Computed values

Task: estimate the RPBE//rev-vdW-DF2 result for SiH3OCH(CH3)2 adsorbed on Si/Ti-terminated C54-TiSi2(131) (axes a < b < c) (remark: the same calculation in rev-vdW-DF2 missed its lab check; some starts fell apart, so it may be short-lived).
Answer: binding energy to the surface (negative if bound) -0.71 eV and energy of formation from CH₄(g), H₂O(g), SiH₄(g) and H₂(g) 1.40 eV

Q: What does HSE06 give for O-site N with added F close to the a-Al₂O₃/a-InGaZnO₄ interface (6.5 Å into the amorphous InGaZnO4 from interface 1) (remark: one site in one model; includes a wider rearrangement of the stack; an unsure charge correction; its depth differs with its charge; not checked against measurements)?
A: The binding energy (positive if bound) relative to interstitial F 6.3 Å into the amorphous InGaZnO₄, Fermi level at the VBM of amorphous InGaZnO₄ is 1.74 eV and the E_b(F) referenced to F interstitial 6.3 Å inside a-InGaZnO₄, bound > 0, E_F = midgap of a-InGaZnO₄ is 1.74 eV.

Q: What does r²SCAN+rVV10 give for a C atom (bonded to 2 H, O and C; C-O 1.44 Å, C-C 1.51 Å; one of 2 alike) of intact adsorbed Si(OEt)4 on O-covered Mo(110) (0.50 ML, threefold sites, 2×1) (coverage 0.89 per nm²) (remark: at best metastable, as a reacted form is lower)?
A: The carbon–hydrogen bond length is 1.09 Å and the vertical offset Δz from the highest non-H atom of the pre-adsorption surface is 3.1 Å.

Q: What does r²SCAN+rVV10 give for the band of the O-H stretch of hydrogen-bonded OH bonded to Ga and In (one mode per cell) at the reacting site after the step O-AlCl2* + H2O → O-AlCl(OH)* + HCl (earlier: AlCl3 monomer binds at O-H and loses Cl as HCl) on amorphous InGaZnO4 with 6.9 OH per nm² (1.2 nm² cell) (remark: such values missed their lab check in r2SCAN+rVV10; one small patch, and a learned potential made the glass; noisy force constants; the product may have lower forms)?
A: The ω_harm is 3247 cm⁻¹ and the harmonic frequency with H replaced by D is 2369 cm⁻¹.

Q: What does r²SCAN give for Ge-for-W substitution in amorphous W₄N (mean over sites) (remark: not checked against measurements; a learned potential made the glass)?
A: The substitutional defect formation energy (bulk Ge and bulk W reservoirs) is 0.16 eV.

Q: What does PW6B95-D3(BJ)//ωB97X-D3(BJ) give for the metathesis reaction BH(CH₃)₂ + SiH₄ → BH₂CH₃ + SiH₃CH₃ in the gas phase (remark: not checked against measurements)?
A: The ΔH_r(T = 298 K) is 15.2 kJ/mol.

Task: estimate the rev-vdW-DF2 result for HCl adsorbed at 15.3 Si nm⁻² precoverage on the Ni-terminated δ-Ni₂Si(100) surface (axes b<a<c) (1.05 nm² cell) (remark: this method missed its lab check on clean surfaces).
Answer: binding energy to the surface (negative if bound) -0.36 eV

Task: estimate the LAK on r²SCAN geometries result for an O atom (bonded to 2 Ga and 1 Zn; 3.34 Å from the defect) at an O vacancy with one H 2.5 Å away (charge -1; as H on metal; the missing O was bonded to 2 Ga and 2 Zn; the metals nearest to the vacant site are Zn at 1.6 Å, Ga at 2.1 Å, Ga at 2.2 Å, Zn at 2.4 Å and Ga at 3.6 Å) in a-GaZnO (Ga:Zn = 2:1) (remark: such values missed their lab check; a learned potential made the glass; metals trap two of the electrons).
Answer: ¹⁷O QCC (C_Q) 5.45 MHz

Task: estimate the RPBE//r²SCAN+rVV10 result for the etch step (*N)3Si(NH2) + HCl(g) → (*N)2SiCl(NH2) + *NH (HCl breaking the Si-N back bond) on β-Si3N4(10-10) with 4.5 NH2 and 4.5 NH per nm² (1.32 nm² cell) (remark: not checked against measurements).
Answer: product energy minus the sum of the isolated reactant energies 0.93 eV and reaction energy from separated reactants to product at the most favorable site found 0.82 eV

Q: What does PBEsol give for the band of the C-H stretch of CH bonded to two C and Ir (the higher in wavenumber of 2 such; 4 modes per cell) at the reacting site after the step RuCp2 → Ru(C5H5)* + C5H5* on p(2×2)-O on Ir(111) at a quarter monolayer in fcc hollows (1.0 nm² cell) (remark: not checked against measurements; the product may have lower forms)?
A: The out-of-plane IR intensity per cell is 1.3 km/mol.

Q: What does r²SCAN+rVV10 give for wurtzite ZnO with Sc replacing Zn at the 180° domain wall on (213̄0) (an IDB* with a kink every 2½ cells, whose step moves those kinks, charge +1, one defect per 89 Å² of wall) (remark: not checked against measurements)?
A: The energy barrier for moving the defect-free domain wall over the same wall area is 0.491 eV.

Q: What does binary-encounter-Bethe (BEB) theory on G0W0 levels//ωB97X-D3(BJ) give for gaseous BH(NMe2)2 (name: bis(dimethylamino)borane) (remark: this method missed its lab check)?
A: The maximum total ionisation cross section by electron impact is 19.4 Å².

Task: estimate the r²SCAN result for the 11 O atoms (those within 4 Å of the defect) at interstitial H (charge -1; as H on metal; nearest metals In at 1.8 Å, Zn at 2.2 Å, In at 2.8 Å, In at 3.2 Å and In at 3.2 Å) in a-InGaZnO (In:Ga:Zn = 10:1:1) (remark: not checked against measurements; a learned potential made the glass; usually not the lowest form at this charge; includes a lasting rearrangement of the glass; without the cell's charged background, about 0.2 eV higher per unit of positive charge).
Answer: mean O 1s ΔBE (initial state, same atoms, defective minus defect-free) -0.18 eV

Task: estimate the RPBE on r²SCAN geometries result for Li migration by the vacancy mechanism in NbN (space group P-6m2) (on Nb's site, paired with a vacancy of Nb) (remark: not checked against measurements; activation energies built on it missed their lab check).
Answer: migration barrier within the (001) plane 1.98 eV, E_m (3D), upper bound 3.67 eV and highest saddle-point energy for solute jumps, relative to the most stable solute–vacancy pair 0.40 eV

Task: estimate the PBEsol ΔSCF on r²SCAN geometries result for an Al atom (bonded to 8 Ti at 2.65 to 2.81 Å and 1 Y at 3.41 Å; bonded to the added Y; 0.3 Å into the electrode from the electrode's outer plane) at Y on Hf's site (2.9 Å into the monoclinic HfO2(001) from the electrode's outer plane) in a stack of monoclinic HfO2(001) between Ti3AlC(001) electrodes (remark: atoms' shifts narrowly missed their lab check; one small model of the interface; the stack's own moments are left out).
Answer: Al 2p core-electron binding energy (CEBE) from the Fermi level, with one-line calibration to experiment 71.87 eV

Task: estimate the r²SCAN on r²SCAN+rVV10 geometries result for a surface O atom (bonded to 3 Hf, and to Ta of the adsorbate; 1.1 Å below the adsorbate-free surface's top heavy atom) beside the adsorbed product of the step O-Ta(NMe2)4* + H2O → O-Ta(NMe2)3(OH)* + HNMe2 (earlier: Ta(NMe2)5 binds at O-H and loses NMe2 as HNMe2) on hydroxylated monoclinic HfO2(-111), with 2.3 terminal OH and 2.3 bridging OH per nm² (coverage 0.76 per nm²) (remark: the product may have lower forms).
Answer: net Bader charge of the oxygen atom in the ground state -1.36 e and Bader charge of O with the core hole (hole charge included) -0.83 e

Task: estimate the LAK on r²SCAN geometries result for an O atom (bonded to 4 In; 3.64 Å from the defect) at interstitial H (charge -1; as a hydroxyl; nearest metals In at 2.6 Å, In at 2.6 Å, Ga at 2.8 Å, Ga at 2.9 Å and In at 2.9 Å) in a-InGaO (In:Ga = 2:1) (remark: such values missed their lab check; a learned potential made the glass; it may ionize in a larger cell; metals trap two of the electrons, and in HSE06 such forms are almost never as stable as charge +1; includes a lasting rearrangement of the glass).
Answer: ¹⁷O QCC (C_Q) -1.51 MHz

Q: What does HSE06 give for Ge on Al's site next to Zr on Al's site in alpha-Al2O3 (space group R-3c) (charge -1, spin 1/2, about C3 symmetry, nucleus: O with 4 Al at 1.81 to 2.02 Å, 4.2 Å from the atom with the most spin, mean of 3 alike) (remark: the sign means little, as η is near 1)?
A: The ¹⁷O quadrupole coupling constant is 2.16 MHz and the electric field gradient asymmetry parameter is 0.98.

Q: What does optB88-vdW//rev-vdW-DF2 give for surface decomposition of CH₃NH* to CH₃N* + H* on the Al termination of NiAl(100) (remark: not checked against measurements)?
A: The reaction energy E_rxn, non-interacting separate adsorbates is 0.12 eV.

Task: estimate the r²SCAN+rVV10 result for the reaction O-AlMe(OiPr)* + H2 → O-AlH(OiPr)* + CH4 (co-reactant's ligand exchange; following O-H* + AlMe2(OiPr) → O-AlMe(OiPr)* + CH4; the grafted Al is bonded to one O and one OH of the surface) on OH-terminated α-cristobalite SiO₂(101) with 4.9 OH nm⁻² as single silanols (1.63 nm² cell).
Answer: calculated thin-slab band gap including surface states before the reaction 5.28 eV, calculated thin-slab band gap including surface states at the transition state 4.52 eV and calculated energy gap of the reacted thin slab including surface states once any gaseous product has left 5.43 eV

Task: estimate the r²SCAN result for an In atom (bonded to 6 O at 2.13 to 2.21 Å) in amorphous In-Ga-Zn oxide (In:Ga:Zn = 5:1:6) (defect-free, quenched sample 6) (remark: such values missed their lab check, which had only other elements; a learned potential made the glass).
Answer: ¹¹⁵In quadrupolar coupling constant C_Q 119 MHz and quadrupolar asymmetry parameter η_Q 0.47

Task: estimate the r²SCAN result for polar orthorhombic (Pca21) HfO2 with Gd on 6.25% of the cation sites and compensating vacancies on 1.56% of the O sites (clamped to the polar phase's (111) plane at -1% biaxial strain, in its own lowest orientation, one quasi-random Hf30Gd2O63 cell) (remark: not checked against measurements).
Answer: total energy relative to the ferroelectric orthorhombic (Pca2_1) film 0.0 meV per formula unit

Task: estimate the r²SCAN-D4//ωB97X-D3(BJ) result for the exit-channel complex of the gas-phase MoCl₄ + GeH₃ → MoCl₃ + GeH₃Cl abstraction (quartet) (remark: not checked against measurements).
Answer: enthalpy minus the summed enthalpies of the isolated reactants, all at 298 K -72.8 kJ/mol

Task: estimate the optB88-vdW//rev-vdW-DF2 result for SiH₂I₂* → SiH₂I* + I* on Si-terminated RhSi(011) (MnP type, b < a < c) with 10.1 F nm⁻² preadsorbed (1.58 nm² cell) (remark: the same calculation in rev-vdW-DF2 missed its lab check on clean surfaces' barriers; the layer has a lower arrangement that the search missed; the barrier may be too high, as the path starts above the reactants' lowest state; the surface itself rearranges; counts from the reactant's rearranged layer; the top may be too high, as its layer is in a higher form than the reactant's; may include a further rebuilding of the surface; the clean surface's value is doubtful).
Answer: change in transition-state energy from the clean surface, with both energies relative to the gas 2.12 eV